Computed values

DD-r2SCANH with spin-orbit coupling predicts that KHg4Ga5Se6S6 (#1) has an excess of the least direct gap over the band gap by DD-r2SCANH of 0.00 eV.

DD-r2SCANH with spin-orbit coupling gives Mg2HfTiO6 (#146) an excess of the least direct gap over the band gap by DD-r2SCANH of 0.03 eV.

DD-r2SCANH with spin-orbit coupling predicts that Mg2HfZrN4 (#166) has an excess of the least direct gap over the band gap by DD-r2SCANH of 0.80 eV.

DD-r2SCANH predicts that Ca2Al6O11 (#12) has an excess of the least direct gap over the band gap by DD-r2SCANH of 0.03 eV.

DD-r2SCANH with spin-orbit coupling gives Ir4Si3As2Te3 (#5) an excess of the least direct gap over the band gap by DD-r2SCANH of 0.12 eV.

DD-r2SCANH with spin-orbit coupling gives OsIrSiP7 (#1) an excess of the least direct gap over the band gap by DD-r2SCANH of 0.13 eV.

DD-r2SCANH with spin-orbit coupling gives MgIn2Se2S2 (Imma) an excess of the least direct gap over the band gap by DD-r2SCANH of 0.00 eV.

DD-r2SCANH with spin-orbit coupling predicts that LaW2SbO9 (#15) has an excess of the least direct gap over the band gap by DD-r2SCANH of 0.05 eV.